Calculated properties

r2SCAN meta-GGA predicts that a (31-3) slab of monoclinic ScTiNiSi2 (C2/m) (spin-unpolarized) has a surface energy of 1.84 J/m2.
r2SCAN meta-GGA predicts that CaSnI4 (P2/m) has a net magnetic moment of 0.00 μB/atom.
r2SCAN meta-GGA predicts that TeO2 (Pnma) has a net magnetic moment of 0.00 μB/atom.
r2SCAN meta-GGA gives a (010) slab of H-type lanthanum disilicate a surface energy of 0.81 J/m2.
As measured, In2TiO5 (Pnma) has a density of 6.25 g/cm³ (measured density). r2SCAN meta-GGA gives orthorhombic indium titanate (In2TiO5) (Pnma) a density of 6.23 g/cm³, an energy above competing phases of 0 meV/atom and a cohesive energy of 5.36 eV/atom.
r2SCAN meta-GGA predicts that hexagonal Hf2SiC (P6_3/mmc) has a shear modulus of 113 GPa and a Young's modulus of 279 GPa.
r2SCAN meta-GGA gives trigonal Na2Zr6O6N3 (P-31m) a shear modulus of 72 GPa and a Young's modulus of 180 GPa.
r2SCAN meta-GGA predicts that monoclinic Ti2NbC2 (C2/c) has a bulk modulus of 194 GPa.